DFT results

Calculations on a surface Hf atom (bonded to 6 O, and to N of the adsorbate; 0.8 Å below the adsorbate-free surface's top heavy atom; one of 2 alike) beside intact adsorbed Ta(NMe2)5 on pristine monoclinic HfO2(-111) (surface coverage 0.76 nm⁻²) with PBEsol ΔSCF on r2SCAN+rVV10 geometries (remark: its lab check passed, but had no case like this; partly dissociated, with a bond stretched by over 18%; less sure for a transition metal in a compound) yield a core-level Hf 4f7/2 binding-energy shift (relative to the substrate's own line) of -0.12 eV.